r2SCAN ΔSCF on HSE06 geometries gives a Si atom (bonded to 4 Si at 2.32 to 2.40 Å; 1.2 Å into the Si from the interface) in a stack of (001)Si/SiO$_2$ structure (model no. 2) (remark: atoms' shifts narrowly missed their lab check; one small model of the interface; the frozen core made Si's shifts 12% too large in test molecules) a Si 2p binding energy shift relative to the average inside the Si layer of -0.10 eV.